An F atom (in a molecule with no bond to the surface; bonded to C; one of 3 alike) of intact adsorbed CHF3 on pristine surface of amorphous InGaZnO4 (coverage 0.86 per nm²) was studied in HSE06 ΔSCF on r²SCAN+rVV10 geometries (remark: not checked against measurements; one small patch, and a learned potential made the glass), where its ΔBE(F 1s) vs. F bonded to C in CHF3(g) equals -0.29 eV.

Within LDA on r²SCAN geometries, the intrinsic stacking fault on (111) in InSb (space group F-43m) (under 2% compressive biaxial strain in the plane) is found to have a potential energy offset for electrons across the fault, cation-face side minus anion-face side of -0.015 eV.

Within DFT-r2SCAN, interstitial C at the asymmetric 61.9° grain boundary (1 -5 5)/(-7 -1 1) (Σ17) in fluorite CoSi2 (site ranked 76 of 107 from the most stable by a learned potential, 0.99 solute atoms per nm²) (remark: may depend on the cell's size) is found to have a minimum C–Si separation of 1.79 Å, a Bader partial charge on the C solute of -2.44 e and a C solute Voronoi volume of 9.4 Å³.

Within RPBE//rev-vdW-DF2, CH3CCH(ads) → CH3CC(ads) + H(ads) on the Ru(0001) surface (remark: not checked against measurements) is found to have an energy change of the surface reaction, each species adsorbed on its own of -0.08 eV.

Within ωB97M-V//PBE0-D3(BJ), the gas-phase reaction LaCp2(NH2) → LaCp2 + NH2 (remark: not checked against measurements) is found to have a bond dissociation enthalpy, ΔH_298 of 404.5 kJ/mol, a Gibbs free energy change of the reaction at 298 K and 1 bar of 368 kJ/mol, a Gibbs free energy change of the reaction at 500 K and 1 bar of 342 kJ/mol and a Gibbs free energy change of the reaction at 700 K and 1 bar of 316 kJ/mol.

Within DFT-r2SCAN, Au segregated at the Σ5 (210)[001] symmetric tilt grain boundary in fcc Cu (one solute atom per 0.86 nm²) (remark: only its sign was checked against measurements) is found to have an effect of solute on work of separation, per solute atom, Rice-Wang (positive = cohesion-enhancing, negative = embrittling), without solute rearrangement to other surface sites of -0.03 eV and a ΔW_sep per unit area, no solute redistribution after cleavage of -0.01 J/m2.

The etch step (*O)SiF3 + Cl2(g) → *OCl + SiClF3(g) (Cl2 breaking the last Si-O back bond; once the site has reacted with 1 HF) on α-quartz SiO2(0001) with 9.7 geminal silanols per nm² (1.44 nm² cell) was studied in HSE06-D3(BJ)//r²SCAN+rVV10 with a CCSD(T) cluster correction (remark: not checked against measurements), where its adsorption energy of the pre-reaction complex (negative if exothermic) equals -0.19 eV, its reaction energy ΔE_r (free reactants → free products) equals 1.66 eV, its E(adsorbed products) − E(separated reactants) equals 1.23 eV and its desorption energy E_des of the volatile product equals 0.42 eV.

gaseous OsOF4⁻ (doublet, anion of: tetrafluorooxoosmium) was studied in ωB97X-D3(BJ), where its maximum F-Os-O angle equals 116 degrees.

the gas-phase dissociative ionization e⁻ + CrO2Me2 → CrO2Me + CH3⁺ + 2 e⁻ was studied in B2GP-PLYP-D3(BJ)//ωB97X-D3(BJ) (remark: not checked against measurements; the double hybrid and the other functionals disagree; spin-contaminated), where its 0 K thermochemical limit for the reaction equals 14.27 eV.

Within HSE06//r²SCAN+rVV10, hydroxylated wurtzite ZnO(0001) (5.6 bridging OH/nm²) with 1.8 OH/nm² exchanged for Br (1.08 nm² cell) (remark: a rebuilt layer, which a real surface needn't reach; the polar slab has an unscreened field) is found to have a vacuum level shift relative to the unmodified surface, referenced to the electrostatic potential deep in the slab of 1.55 eV.

Within ωB97M-V//ωB97X-D3(BJ), the dissociation of SiOI2 into SiOI and I in the gas phase (remark: not checked against measurements) is found to have a BDE(0 K) of 2.61 eV.

Interstitial B in beta-MoSi2 (space group P6222) was studied in DFT-HSE06 (remark: an unsure finite-size correction; a lower state may be missing; a charge may not be stable; this method missed its lab check on levels), where its ZPL energy for hole capture by the +2 charge state equals 0.32 eV, its d_FC (hole capture, initial charge state +2) equals 0.09 eV, its luminescence band maximum for radiative capture of a hole by the defect with charge +2 equals 0.23 eV and its free-to-bound emission linewidth at 300 K (hole capture in charge state +2) equals 0.16 eV.

Within RPBE, the interphase boundary between the (110) faces of bcc tungsten and Os2Al3-structure Ru2Al3 (listed from the bottom up, matched at 13:3 surface cells, strained by up to 2%, each crystal's close-packed rows turned from the last one's by 1°) (remark: the same calculation in r2SCAN missed its lab check; an idealized interface) is found to have a work of adhesion between bottom W and top Ru2Al3 of 3.81 J/m2.

Within DD-RSH-CAM, a substitutional hydrogen dopant (HC) in diamond (C) is found to have a nearest-neighbor H-C distance (charge state +1) of 1.06 Å, a H displacement from the ideal lattice site, charge state +1 of 0.63 Å, a nearest-neighbor H-C distance (charge state 0) of 1.07 Å, a H displacement from the ideal lattice site, charge state 0 of 0.59 Å, a nearest-neighbor H-C distance (charge state -1) of 1.07 Å and a H displacement from the ideal lattice site, charge state -1 of 0.59 Å.

Within PBEsol ΔSCF on r²SCAN+rVV10 geometries, a C atom (bonded to O, and to Hf of the surface) of intact adsorbed CO on hydroxylated m-HfO2(-111) slab with 2.3 singly coordinated and 2.3 bridge-bonded OH groups per nm² of surface (coverage 0.76 per nm²) (remark: not checked against measurements; less sure, as electrons probably drifted into a level that the hole pulls down) is found to have a ΔBE(C 1s) vs. C bonded to O in CO(g) of -3.01 eV.

Within PBE0-D3(BJ)/SMD//B3LYP-D4, hydrolysis of the Sc–O bond in the Sc2O3 cluster model Sc(OH)2(H2O)-OSc(OH)2(H2O) by H2O in aqueous solution (3 further explicit waters, in pure water, hydrolysis) (remark: this method missed its lab check; the metal has fewer neighbors than in many solids, so may react far more easily than its film; the metal may hold too few waters; ωB97M-V's barriers on metals are below measured ones; forms with a further bridge, which can be much lower, were left out) is found to have a Gibbs free energy barrier at 25 °C (largest rise from the reactants or any preceding minimum) of 35.0 kJ/mol and a log10 of the Eyring rate constant per bond (s⁻¹) in pure water at 25 °C of 6.7.

Within optB88-vdW//r²SCAN+rVV10, the reaction C5HF6O2* + H2 → Hhfac + H* at a full inhibitor layer of hexafluoroacetylacetone (enol) (bound by Hhfac → C5HO2F6* + ½ H2; 2.0 per nm²) on bare W(110) (1.48 nm² cell) (remark: r2SCAN+rVV10 missed its lab check on layers' densities and losses) is found to have an apparent barrier (transition state vs. separated reactants) of 0.83 eV, a max ΔE‡ from a minimum on the path of 2.03 eV, a reaction energy from the separated reactants to the adsorbed products of 0.37 eV, a net reaction energy with reactants and products at infinite separation of 3.34 eV and an energy required to desorb the gaseous product of 2.97 eV.

the reactant complex of the gas-phase reaction Al(CH3)3 + Si(OH)(CH3)(OSiH3)2 → Al(OSi(CH3)(OSiH3)2)(CH3)2 + CH4 (singlet; second reactant: a molecular model of a silanol beside a methyl; surface modeled: a low-k organosilicate) was studied in ωB97X-D3(BJ), where its d(Al–C) for the bond broken by the reaction equals 1.98 Å, its Mayer bond order (MBO) of the Al–C bond cleaved during the reaction equals 1.04, its d(H–O) for the bond broken by the reaction equals 0.96 Å, its Mayer bond order (MBO) of the H–O bond cleaved during the reaction equals 0.89, its aluminum–oxygen distance for the bond that the reaction forms equals 2.01 Å and its Mayer bond order for the aluminum–oxygen bond established in the course of the reaction equals 0.41.

One impact of a neutral 25 eV Ar atom on Si(100)-(2×1) with Cl-saturated dimers (1 Cl on each dimer Si) (incident along the normal, aimed at a point 0.1 Å from the middle of the widest gap between the top atoms, on a line that passes 1.90 Å from Si 1.2 Å below the top and 0.15 Å from Si 2.5 Å below the top, slab at 0 K, depths below the host's highest atom, negative above it) was studied in r²SCAN molecular dynamics (remark: one trajectory, not a mean), where its E_k(projectile) at t = 1.2 fs equals 25.03 eV, its E_k(projectile) at t = 7.1 fs equals 24.98 eV, its E_k(projectile) at t = 13 fs equals 24.67 eV, its E_k(projectile) at t = 19 fs equals 23.97 eV, its E_k(projectile) at t = 25.1 fs equals 23.44 eV and its E_k(projectile) at t = 31.2 fs equals 23.67 eV.

polar orthorhombic (Pca21) HfO2 with Nb on 6.25% of the cation sites and N on 3.12% of the anion sites (stress-free, one quasi-random Hf30Nb2O62N2 cell) was studied in DFT (LDA) (remark: not checked against measurements), where its direction-averaged optical permittivity equals 5.40.

Within optB88-vdW//rev-vdW-DF2, the reaction CH3C(C)CH3* → CH3C(C)CH2* + H* on Ir(111) (remark: not checked against measurements) is found to have an energy change of the surface reaction, each species adsorbed on its own of 0.05 eV.

Within RPBE//r²SCAN+rVV10, the etch step (*N)3SiF + HF(g) + H2O(g) → (*N)2SiF2 + *NH + H2O(g) (HF breaking the Si-N back bond, with H2O as the proton's relay) on a-Si3N4 (4.3 F nm⁻², 4.3 NH nm⁻²) (at the Si that starts bonded to F at 1.58, N at 1.73, N at 1.77 and N at 1.80 Å, whose 1.77 Å bond breaks, 1.16 nm² cell) (remark: not checked against measurements; one patch of a glass that a learned potential made; one site of one small amorphous model; the surface is metastable, as it has a lower form) is found to have a simultaneous adsorption energy of both reactant molecules (below zero when bound) of -0.61 eV and a reaction energy from separated reactants to separated products at the most favorable site found of -1.56 eV.

the electron-attachment-induced cleavage of vapor-phase Si2H5Cl into neutral SiH2ClSiH2 and the atomic hydrogen anion (parent molecule: chlorodisilane) was studied in B2GP-PLYP-D3(BJ)//ωB97X-D3(BJ) (remark: not checked against measurements), where its 0 K thermochemical limit for the reaction equals 3.16 eV.

The reaction AlCl3 → AlCl2* + Cl* (dissociative adsorption) on uncovered (0001) face of alpha-phase Al2O3 (1.37 nm² cell) was studied in r²SCAN+rVV10 (remark: not checked against measurements), where its precursor-state adsorption energy before reaction (negative = bound) equals -5.70 eV.